Computed values

We ran transition-state theory on r2SCAN+rVV10 on the reaction EtOH → OEt* + H* (by O-H scission; EtOH = ethanol) on bare ruthenium(0001) (1.01 nm² cell, gas at 10 Pa) (remark: this method missed its lab check on sticking probabilities; with estimated vibrations) and found that its log10 of the attempt frequency for reaction from the adsorbed state in s⁻¹ at 250 °C is 12.8 and its lg(k/s⁻¹) for the reaction starting from the adsorbed state, 250 °C is 7.5.

When the reaction HfCl4 → HfCl3* + Cl* at a full inhibitor layer of ethanol (bound by EtOH → C2H5O* + ½ H2; 6.7 per nm²), less one molecule per cell, on TiN(100) (clean surface) (1.78 nm² cell, gas at 10 Pa) is calculated with transition-state theory on r2SCAN+rVV10 (remark: not checked against measurements; from a constrained structure, not a true saddle; the rate leaves out the wait in a deeper state, so may be far too fast; the top may be a constrained point on the way into the layer; with estimated vibrations), the log10 of the attempt frequency for reaction from the adsorbed state in s⁻¹ at 250 °C is 12.1 and the lg(k/s⁻¹) for the reaction starting from the adsorbed state, 250 °C is 10.2.